Simulation summary

LDA run on pyrite-type FeTe2 [Pa-3] (remark: doubtful: it includes the strain energy of another functional's geometry) finished: E_form = -0.11 eV atom⁻¹; vs measured: FeTe2 (Pnnm): formation enthalpy = -17.2 kcal/mol (298 K)
GGA-PBE run on ZnMgO₂ [R3̄m, #166] finished: E_form = -1.98 eV atom⁻¹